DFT results

rev-vdW-DF2//r2SCAN+rVV10 run on bare TiN(100) slab, reaction [C5H4N]* + Mo(cht)(CO)3 → [C5H4N]Mo(cht)(CO)2* + CO (Mo(cht)(CO)3 = tricarbonyl(cycloheptatriene)molybdenum) at a full inhibitor layer of pyridine (bound by pyridine → C5H4N* + ½ H2; 4.5 per nm²), less one molecule per cell,, 1.78 nm² supercell (remark: not checked against measurements; a spectator ligand has slipped on or left its metal; its electronic state is in doubt) finished: ΔE‡ (from the adsorbed state) = 3.00 eV
transition-state theory on ωB97M-V//r2SCAN+rVV10 run on non-crystalline HfO2 with 6.7 surface OH groups per square nanometer, reaction O-H* + HfCl4 → O-HfCl3* + HCl at a full inhibitor layer of dichlorodimethylsilane (bound by SiMe2Cl2 + H* → SiC2H6Cl* + HCl; 3.3 per nm²), less one molecule per cell,, 1.19 nm² slab cell, gas phase at 10 Pa (remark: not checked against measurements; one patch of a glass that a learned potential made; with estimated vibrations) finished: log10(r_net / s⁻¹) per site at 150 °C, competing reactions neglected = -1.9, log10(r_net / s⁻¹) per site at 250 °C, competing reactions neglected = 0.4, log10(r_net / s⁻¹) per site at 350 °C, competing reactions neglected = 0.3
rev-vdW-DF2//r2SCAN+rVV10 run on distorted cubic TaN(100), bare, reaction Ru(acac)3 → C15H20O6Ru* + H* (by C-H scission, on the surface's metal atoms; Ru(acac)3 = tris(acetylacetonato)ruthenium), 1.54 nm² supercell (remark: not checked against measurements; a structure isn't fully relaxed; its electronic state is in doubt; the ideal slab's distortion is peculiar to this cell) finished: reaction energy to the adsorbed products, relative to the separated reactants = -5.59 eV
r2SCAN+rVV10 run on bare W(110), reaction [C4H11O3P]* + Mo(cht)(CO)3 → [C4H11O3P]Mo(cht)(CO)2* + CO (Mo(cht)(CO)3 = tricarbonyl(cycloheptatriene)molybdenum) at a full inhibitor layer of butylphosphonic acid (bound by BuPO3H2 → PC4H10O3* + ½ H2; 5.4 per nm²), 1.48 nm² cell (remark: not checked against measurements; from a constrained structure, not a true saddle) finished: transition-state energy referenced to the reactants at infinite separation = 5.63 eV, ΔE‡ (from the adsorbed state) = 6.30 eV